Computed values

At the r2SCAN+rVV10 level, HfCl4 adsorbed on GaAs(110), with one OH on each top Ga and one H on each top As (coverage 0.74 per nm², intact) (remark: the surface is metastable, as it has a lower form; at best metastable, as a reacted form is lower in r2SCAN+rVV10) shows a shortest bond from adsorbate Hf to surface O of 2.22 Å and a largest change in Hf-Cl bond length on adsorption of 0.187 Å.

According to CCSD(T)//ωB97X-D3(BJ), the gas-phase ion-pair formation e⁻ + NbO(OH) → NbO⁺ + OH⁻ + e⁻ (remark: not checked against measurements; some of this molecule's thresholds have a large triples correction) has a thermochemical threshold energy at 0 K of 10.07 eV.

At the scalar-relativistic r2SCAN level, a single gas-phase pair of neutral Cu and Y atoms (lowest-lying electronic state obtained) shows a highest occupied orbital energy (0.25 Å apart) of -4.46 eV, a highest occupied orbital energy (0.3 Å apart) of -4.68 eV, a highest occupied orbital energy (0.35 Å apart) of -5.66 eV, a highest occupied orbital energy (0.4 Å apart) of -6.18 eV, a highest occupied orbital energy (0.45 Å apart) of -4.37 eV and a highest occupied orbital energy (0.5 Å apart) of -3.26 eV.

At the ωB97M-V//ωB97X-D3(BJ) level, the gas-phase dissociation MoO2Cl(NEtMe)⁻ → MoOCl(NEtMe)⁻ + O (remark: not checked against measurements) shows a dissociation energy at 0 K of 6.64 eV.

At the LAK on r2SCAN geometries level, a Ga atom (bonded to 4 O; 3.85 Å from the defect) at an O vacancy holding one H (charge +1; as H on metal; the missing O was bonded to 3 Ga; nearest metals Ga at 1.8 Å, Ga at 1.8 Å, Ga at 2.2 Å, Ga at 3.5 Å and Ga at 3.9 Å) in amorphous In-Ga oxide (In:Ga = 1:5) (remark: such values missed their lab check; a learned potential made the glass) shows a quadrupole coupling C_Q of ⁷¹Ga of -10.4 MHz.

According to PBE0-D3(BJ)//ωB97X-D3(BJ), the gas-phase dissociation SiH2(OEt)2 → SiH(OEt)2 + H (remark: not checked against measurements) has a bond dissociation energy at 0 K of 3.82 eV.

According to optB88-vdW//rev-vdW-DF2, the reaction Si(CH3)(OH)* → CH3* + SiOH* on Mo(110) (remark: not checked against measurements) has a reaction energy (each species adsorbed separately) of -0.37 eV.

According to PBEsol, Mg-substituted rutile TiO2 with interstitial hydrogen (8-f.u. supercell, 1 Mg_Ti, 2 H_i) (lowest-energy config. found, stress = 0, SG Cm, ideal rutile axes, a ≤ b) (remark: not checked against measurements) has a lattice constant a of 4.545 Å, a lattice constant b of 4.731 Å, a lattice constant c of 2.958 Å, a volume per formula unit of 31.80 Å³ and a largest deviation of a cell angle from 90° of 1.0 degrees.

According to rev-vdW-DF2, the decomposition CH3CH2CHCH2* → CH3CH2CHCH* + H* over Si-terminated PtSi(011), indexed with b < a < c has a C-H distance in the transition state (breaking bond) of 1.80 Å, a magnitude of the transition state's imaginary frequency (rigid slab) of 652 cm-1, a net Bader charge on the adsorbate in the transition state of -1.15 e and a zero-point correction to the forward barrier of -0.15 eV.

According to HSEsol, a vacancy of O next to a vacancy of Zn in InGaZnO4 (P2/m) (with its cations ordered, in its lowest form at each charge) (remark: not checked against measurements) has a relaxation volume (charge +1, Fermi level at the valence band top) of 1.1 Å³ and a relaxation volume (charge +1, Fermi level at the conduction band bottom) of 4.7 Å³.

According to r2SCAN+rVV10, P42/nmc tetragonal Hf0.5Zr0.5O2, Ca on 3.12% of cation sites, compensating O vacancies on 1.56% of O sites (relaxed lattice parameters and positions (zero stress), one Zr16Hf15CaO63 SQS, no configurational averaging) (remark: this method missed its lab check) has a mean static permittivity (at fixed strain) of 56.0, a lowest principal static permittivity (at fixed strain) of 19.5, a middle principal static permittivity (at fixed strain) of 63.4 and a highest principal static permittivity (at fixed strain) of 84.9.

According to transition-state theory with Eckart tunneling on PBE0-D3(BJ)//ωB97X-D3(BJ) (ωB97X-V for some structures), the gas-phase ligand exchange Ru(acac)2(CO)2 + SiH2Cl2 → Ru(acac)Cl(CO)2 + SiH2ClOC(CH3)(CHC(CH3)(O)) (acac: acetylacetonate) (remark: not checked against measurements) has a log10 of the rate constant in cm³ molecule⁻¹ s⁻¹ (100 °C, high-pressure limit) of -27.7, a log10 of the rate constant in cm³ molecule⁻¹ s⁻¹ (200 °C, high-pressure limit) of -25.1, a log10 of the rate constant in cm³ molecule⁻¹ s⁻¹ (300 °C, high-pressure limit) of -23.4 and a log10 of the rate constant in cm³ molecule⁻¹ s⁻¹ (400 °C, high-pressure limit) of -22.2.